Calculated properties

reaction Ru(cod)(CO)3* → Ru(cod)(CO)2* + CO* on Ru(0001) precovered with 10.1 H per nm², 1.59 nm² cell, cod: 1,5-cyclooctadiene
functional: rev-vdW-DF2
remark: this method missed its lab check on clean surfaces' barriers; the search may have missed a lower arrangement of the layer; the clean surface's value is doubtful
change in apparent activation energy relative to the clean surface, both measured from the gas phase: 0.65 eV

(001) facet of monoclinic HfO₂ hydroxylated to 7.6 bridging OH sites per nm², band of the Mo-O stretch of O bonded to Hf and Mo (one mode per cell) at the reacting site before the step O-H* + O-MoO2Cl* → (O)2MoO2* + HCl (earlier: MoO2Cl2 binds at O-H and loses Cl as HCl), supercell cross-section 1.1 nm²
functional: rev-vdW-DF2
remark: such values missed their lab check in r2SCAN+rVV10
harmonic vibrational frequency: 847 cm⁻¹

NiSi (space group Pnma), Rh incorporated on the Si sublattice (Rh_Si)
functional: r2SCAN meta-GGA
remark: not checked against measurements; may not be converged with the cell's size
heat of solution of rhodium (references: bulk Rh and bulk Si): 1.63 eV

amorphous In-Ga-Zn-O (In:Ga:Zn = 2:3:1), O atom (bonded to 1 In and 2 Ga at 1.86 to 2.30 Å), defect-free, melt-quenched sample 5
functional: LAK on r2SCAN geometries
remark: such values missed their lab check; a learned potential made the glass
C_Q (e²qQ/h) of ¹⁷O: 5.45 MHz

(101)-oriented alpha-cristobalite SiO₂ with 4.9 Q3 Si-OH surface sites per nm², band of the Ru-C stretch of CH bonded to two C and Ru (one mode per cell) at the reacting site before the step O-Ru(C5H5)* + H2O + H2O → O-Ru(OH)* + CpH + H2O (earlier: RuCp2 binds at O-H and loses Cp as CpH), supercell cross-section 1.6 nm²
functional: rev-vdW-DF2
remark: such values missed their lab check in r2SCAN+rVV10; less sure, as it couples to atoms that were held
harmonic vibrational frequency: 447 cm⁻¹

hydroxylated hexagonal La2O3(0001), with 10.0 OH per nm², reaction O-H* + TaCl5 → O-TaCl4* + HCl (first ligand exchange), 1.20 nm² cell
functional: HSE06-D3(BJ)//r2SCAN+rVV10
remark: r2SCAN+rVV10 missed its lab check on barriers; a higher saddle may lie on the way; other bonds change too; the saddle covers only a later part of the step; the saddle may be that of another motion
transition-state energy relative to the adsorbed state: 1.55 eV
energetic span of the reaction path, desorption included (largest rise from any state to a later one): 1.87 eV

bare (110)-oriented Mo, band of the antisymmetric C-H stretch of CH3 bonded to N (2 modes per cell) at the reacting site after the step SiMe3(NMe2) → SiMe3* + NMe2*, supercell cross-section 1.1 nm²
functional: r2SCAN+rVV10
remark: the product may have lower forms
mean length of the bonds involved in the stretch: 1.100 Å
longitudinal Cartesian force constant between the bonded atoms: 27.9 eV/Å²

reaction Zr(CH3O)(MeCp)2* → Zr(CH3O)(MeCp)* + (MeCp)* on Al-terminated D023-ZrAl3(110)
functional: rev-vdW-DF2
remark: this method missed its lab check; the barrier may be far too high, as the path may not begin at the reactant's lowest pose; no saddle was found on the path
ΔE_max of the proposed path vs. adsorbed reactant: 0.59 eV

bixbyite Y₂O₃, F–Al defect pair (F_O–Al_Y), charge -1, C1 symmetry, local vibrational mode: the 2nd highest of 2
functional: RPBE at r2SCAN's lattice
remark: its lab check passed, but had no case like this; the structure may be metastable in r2SCAN; may lie within the host's longitudinal optical band
harmonic frequency: 638 cm⁻¹

reaction SiCl4* → SiCl3* + Cl* on Si-terminated PtSi(011) (axes b < a < c) precovered with 5.1 Cl per nm², cell cross-section 1.58 nm^2
functional: RPBE//rev-vdW-DF2
remark: not checked against measurements; the surface itself rearranges; the layer rearranges into a higher form than its reference, and a lower one may exist
reaction energy at infinite separation of the adsorbed species: 2.49 eV

amorphous In-Ga-Zn-O (In:Ga:Zn = 1:2:1), Zn atom (bonded to 4 O; 2.29 Å from the defect) at an O vacancy holding two H (charge +2; as one H on metal and a hydroxyl; the missing O was bonded to 2 Ga and 1 Zn; nearest metals Ga at 1.6 Å, Zn at 2.7 Å, Ga at 2.8 Å, Ga at 2.8 Å and Ga at 3.1 Å)
functional: HSE06 on r2SCAN geometries
remark: such values missed their lab check; a learned potential made the glass; the sign means little, as η is near 1
nuclear quadrupole coupling constant C_Q of ⁶⁷Zn: -29.8 MHz

hydrolysis of the Si-O bond of a Si(CH₂CH₂CF₃)(CH₃)₂-OSiH₃ model cluster (silylated oxide or low-k film) under acidic attack by H₃O⁺ in aqueous solution, 3 additional explicit water molecules, 1 M etchant, associative mechanism
functional: LC-ωPBE-D3(BJ)/SMD//B3LYP-D4
remark: this method missed its lab check; in ωB97M-V/SMD it lies below a neighboring minimum, so is no barrier from that side; probably too high, as the hydronium must stay beside the bond
ΔG of TS2 vs. separated reactants (Si–O cleavage, 25 °C): 97.0 kJ mol⁻¹

reaction Mo(NH3)Cp2* → MoCp2* + NH3* on Mo/N-terminated β-Mo2N(001)
functional: RPBE//rev-vdW-DF2
remark: an adsorbate's ring lies on the surface, and has nearly left its metal; the barrier may be far too high, as the path may not begin at the reactant's lowest pose
forward activation barrier from the adsorbed reactant: 0.23 eV

missing O atom with N added, near the boundary of amorphous HfO₂ on amorphous In₃GaZn₂O₈, distance from interface 1 into the amorphous In₃GaZn₂O₈: 6.4 Å
functional: r2SCAN meta-GGA
remark: one site in one model; shallow levels aren't counted; the defect moves or rebonds away from this site; includes a wider rearrangement of the stack; a more oxidized form may be more stable; its depth differs with its charge
q(EF = E_VBM), a-In₃GaZn₂O₈: 5 e

amorphous In-Ga oxide (In:Ga = 1:5), Ga atom (bonded to 5 O; 3.06 Å from the defect) at an O vacancy holding one H (charge +1; as H on metal; the missing O was bonded to 1 In and 2 Ga; nearest metals Ga at 2.0 Å, In at 2.1 Å, Ga at 3.0 Å, Ga at 3.1 Å and Ga at 3.6 Å)
functional: r2SCAN meta-GGA
remark: not checked against measurements; a learned potential made the glass; without the cell's charged background, about 0.2 eV higher per unit of positive charge; with the core hole its sign may differ
initial-state chemical shift of the Ga 1s binding energy from its mean in the defect-free film: 0.08 eV
initial-state ΔBE(Ga 1s) vs. the same atom without the defect: -0.01 eV

amorphous In-Ga-Zn-O (In:Ga:Zn = 4:1:1), O atom (bonded to 3 In and 1 Zn; 2.94 Å from the defect) at an O vacancy (charge +2; the missing O was bonded to 3 In and 2 Zn; nearest metals In at 2.3 Å, Zn at 2.5 Å, In at 2.5 Å, Zn at 2.5 Å and In at 2.6 Å)
functional: HSE06 on r2SCAN geometries
remark: such values missed their lab check; a learned potential made the glass; includes a lasting rearrangement of the glass
C_Q (e²qQ/h) of ¹⁷O: -2.57 MHz

amorphous In-Zn oxide (In:Zn = 1:2), O atom (bonded to 4 Zn; 2.88 Å from the defect) at interstitial H (charge -1; as a hydroxyl; nearest metals Zn at 2.7 Å, In at 2.7 Å, Zn at 2.8 Å, Zn at 3.1 Å and Zn at 3.1 Å)
functional: HSE06 on r2SCAN geometries
remark: such values missed their lab check; a learned potential made the glass; it may ionize in a larger cell; metals trap two of the electrons, and in HSE06 such forms are almost never as stable as charge +1; includes a lasting rearrangement of the glass
C_Q (e²qQ/h) of ¹⁷O: -3.87 MHz

beta-Si₃N₄, Gd incorporated on the Si sublattice (Gd_Si)
functional: DD-RSH-CAM
remark: this charge state isn't settled
distance between Gd and its nearest neighbor N in the -3 charge state: 2.14 Å
distance of the Gd atom from the lattice site, charge -3: 0.25 Å

a-InGaZnO₄ surface with an areal OH density of 6.9 × 10¹⁴ cm⁻², reaction OH* + EtSH → SEt* + H2O (surface group's replacement), slab area 1.16 nm² per cell
functional: HSE06-D3(BJ)//r2SCAN+rVV10
remark: not checked against measurements; one patch of a glass that a learned potential made
energy of adsorption of the unreacted species (exothermic taken as negative): -0.76 eV
overall reaction energy at the most favourable site found (isolated reactants → isolated products): -0.77 eV
reaction energy from isolated reactants to adsorbed products (before desorption): -0.88 eV

amorphous Ga2O3, O atom (bonded to 3 Ga; 2.86 Å from the defect) at interstitial H (charge -1; as H on metal; nearest metals Ga at 1.5 Å, Ga at 2.5 Å, Ga at 2.8 Å, Ga at 3.0 Å and Ga at 3.2 Å)
functional: HSE06 on r2SCAN geometries
remark: such values missed their lab check; a learned potential made the glass; usually not the lowest form at this charge; includes a lasting rearrangement of the glass
C_Q (e²qQ/h) of ¹⁷O: 6.83 MHz

clean (110) facet of NiAl, ordered monolayer of the thiol C12H10S (R-SH → RS* + ½ H2, R = biphenyl-4-yl)
functional: r2SCAN+rVV10 on rev-vdW-DF2 geometries
remark: this kind of calculation missed its lab check
grafting density that minimizes the energy per molecule (candidates 3.46 and 4.33): 4.33 molecules/nm²

dissociation of adsorbed CCHCHCHCHC into adsorbed CCHCHCHCC and H on Pt(111)
functional: rev-vdW-DF2
remark: this method missed its lab check
forward activation barrier from the adsorbed reactant: 1.27 eV

a single Pb adatom on monolayer 1T-HfS2
functional: r2SCAN+rVV10
remark: this method missed its lab check on barriers; the search for paths was incomplete; may depend on the cell and k-mesh
ΔE_hop, easy direction: 0.347 eV

a-InZnO (In:Zn = 2:1), O atom (bonded to 3 In and 1 Zn; 3.71 Å from the defect) at interstitial H (charge +1; as a hydroxyl; nearest metals Zn at 2.3 Å, Zn at 2.4 Å, In at 2.7 Å, Zn at 2.9 Å and In at 2.9 Å)
functional: LAK on r2SCAN geometries
remark: such values missed their lab check; a learned potential made the glass
C_Q (e²qQ/h) of ¹⁷O: 3.31 MHz